Computed values

r2SCAN+rVV10 gives a full inhibitor layer of butanethiol (bound by BuSH → C4H9S* + ½ H2) on Ru(0001) with 1 ML of H in fcc hollow sites (surface cell area 1.57 nm², 4.4 molecules nm⁻²) (remark: some protons have moved; the full layer is unfavourable at 200 °C and 100 Pa; this layer may not form) an average S-Ru bond length to the surface of 2.43 Å, a mean Q_Bader of a molecule's largest adsorbed fragment of -0.16 e and a Δμ_z of the cell relative to the uninhibited surface, with z along the outward normal and positive meaning positive end outward of 1.74 e Å.

r2SCAN+rVV10 predicts that the reaction O-H* + InMe3 → O-InMe2* + CH4 (InMe3 = trimethylindium) at a full inhibitor layer of (dimethylamino)trimethylsilane (bound by SiMe3(NMe2) + H* → SiC3H9* + C2H7N; 2.5 per nm²) on amorphous HfO2 film surface with an areal OH density of 6.7/nm² (supercell area of 1.19 nm²) (remark: not checked against measurements; one patch of a glass that a learned potential made) has a saddle-point energy relative to the isolated reactants of -0.24 eV, a surface reaction barrier starting from the adsorbed state of 0.52 eV, a ΔE‡ shift of the TS level by the inhibitor (inhibited − uninhibited, best site on each) of 0.58 eV, an energy of the adsorbed products relative to the separated reactants of -1.06 eV and an energy of the separated products relative to the separated reactants of -1.84 eV.

rev-vdW-DF2//r2SCAN+rVV10 gives the reaction Ru(EtCp)(NC4H4) → C11H12NRu* + H* (by C-H scission, with the H going to the surface's N; Ru(EtCp)(NC4H4) = (ethylcyclopentadienyl)(pyrrolyl)ruthenium) on bare TiN(100) (1.16 nm² cell) (remark: not checked against measurements) an energy of the adsorbed products relative to the separated reactants of -0.58 eV.

optB88-vdW//r2SCAN+rVV10 predicts that bis(ethylcyclopentadienyl)ruthenium adsorbed on a full inhibitor layer of ethanol (bound by EtOH + OH* → C2H5O* + H2O; 3.4 per nm²) on model native oxide of Mo: a-MoO3, 4.1 OH nm⁻² (supercell area of 1.46 nm²) (remark: not checked against measurements; its electronic state is in doubt; one patch of a glass that a learned potential made) has an E_ads of the molecule (negative = bound) of -1.37 eV.